{"formula": "dimanganese antimonide", "sg": "P4/nmm", "xc": "hybrid DFT (HSE06)", "remark": "not the ground state", "density of states within about 0.2 eV of the Fermi level [states/eV per atom]": 0.242, "spin polarisation near the Fermi level [%]": -16.19, "largest spin moment on one atom [μB]": 4.510, "lab value": "ordered moment = 2.13 μB (Cu2Sb type, for Mn, M(I) site)"}